Calculated properties

At the DFT-HSE06 level, scheelite-type ZrGeO4 shows a theoretical lowest direct bandgap of 5.928 eV.